DFT results

PBEsol run on CoNiCuSi (F4̄3m, No. 216), Au replacing Co (Au_Co), substituted fraction x = 1/8 finished: electronic DOS in a window of about ±0.4 eV centered on the Fermi energy = 0.620 states/eV per atom, spin polarization near EF = -3.74 %, maximum atom-resolved spin moment = 0.373 μ_B